r²SCAN+rVV10 predicts that a surface O atom (bonded to 2 H and Hf; donating 2 H bonds to O; 3.0 Å below the adsorbate-free surface's top heavy atom) beside intact adsorbed hexafluoroacetylacetone (enol) on a-HfO2 functionalized with OH at 6.7 groups/nm² (surface concentration Γ = 0.84 nm⁻²) (remark: one small patch, and a learned potential made the glass; at best metastable, as a reacted form is lower; a bond of the surface opens) has a smallest bonded O–H distance of 0.97 Å, a longest O–H bond length of 0.98 Å, a bond length d(O-Hf) of 2.35 Å and a shortest donated H···O hydrogen-bond length of 1.78 Å.